SnHf₃Cd₄O₁₂ (space group No. 2) by HSE06 → calculated direct band gap 3.751 eV, median energy of optical transitions 9.731 eV
Sc₂GeI₂ (space group No. 166) by rev-vdW-DF2 → calculated E_g 0.00 eV